Within r2SCAN, a nanosheet of ordered AlSe0.75S0.25 is found to have a conduction band minimum below the vacuum level of 3.8 eV. Within PBEsol, a nanosheet of ordered Bi2S0.5Se2.5 is found to have a conduction band minimum below the vacuum level of 5.1 eV. Within r2SCAN, a sheet of Sc2Se2Te (+2.4% biaxial strain in its plane) is found to have a conduction band minimum below the vacuum level of 4.5 eV. A sheet of In3GaTe4 was studied in BLYP, where its conduction band minimum below the vacuum level equals 3.8 eV.